Computed values

* a-HfO2 (6.7 OH/nm²), reaction BuPO3H2 → PC4H10O3* + H* (BuPO3H2 = butylphosphonic acid), 1.19 nm² cell: r2SCAN+rVV10 (remark: not checked against measurements; one patch of a glass that a learned potential made) E(adsorbed products) − E(separated reactants) -2.49 eV
* amorphous Si3N4 with 4.3 NH2 and 4.3 NH per 100 Å² of surface, reaction N-H* + Ru(tmm)(CO)3 → N-Ru(CO)3(tmm·H)* (Ru(tmm)(CO)3 = tricarbonyl(trimethylenemethane)ruthenium) at a full inhibitor layer of butanoic acid (bound by nPrCOOH + NH2* → C4H7O2* + NH3; 4.3 per nm²), less one molecule per cell,, 1.16 nm² cell: r2SCAN+rVV10 (remark: not checked against measurements; its edge-sharing tetrahedra may be unusually reactive; one patch of a glass that a learned potential made; the slab has a lower form) E(adsorbed products) − E(separated reactants) 1.30 eV
* HCOOH(a) → HCOO(a) + H(a) on the Rh(111) surface with a preadsorbed chlorine density of 6.0 atoms/nm², 1.01 nm² cell: optB88-vdW//rev-vdW-DF2 (remark: not checked against measurements) ΔE_rxn (species adsorbed separately) -0.16 eV
* elementary step CH3C(C)O* + O* → CH2C(C)O* + OH* on Mo(321): optB88-vdW//rev-vdW-DF2 (remark: not checked against measurements) ΔE_rxn (species adsorbed separately) 0.64 eV
* a-SiO2 (4.1 OH/nm²), reaction toluidine → C7H8N* + H* (by N-H scission, opening one of the surface's Si-O bonds; toluidine = p-toluidine), 1.45 nm² cell: r2SCAN+rVV10 (remark: not checked against measurements; one patch of a glass that a learned potential made; the slab has a lower form) E(adsorbed products) − E(separated reactants) -0.32 eV
* Si(100) 2×1 with both atoms of every dimer bearing one F, etch step (*Ge)2SiF2 + F2(g) → (*Ge)SiF3 + *GeF (F2 breaking the Si-Ge back bond; once the site has reacted with 1 F2; Ge in place of two of the site's Si neighbours), 1.18 nm² cell: ωB97M-V//r2SCAN+rVV10 (remark: not checked against measurements) energy of reaction, separated reactants to product -7.29 eV
* reaction MoHCp2* → MoCp2* + H* on Si-terminated tetragonal MoSi2(112): optB88-vdW//rev-vdW-DF2 (remark: this method puts whole depositions too far uphill) ΔE_rxn (species adsorbed separately) -0.42 eV
* elementary step CH3N(CH2)CH2O* + O* → CH3N(CH2)CHO* + OH* on Cu(111): r2SCAN+rVV10//rev-vdW-DF2 (remark: not checked against measurements) ΔE_rxn (species adsorbed separately) -0.70 eV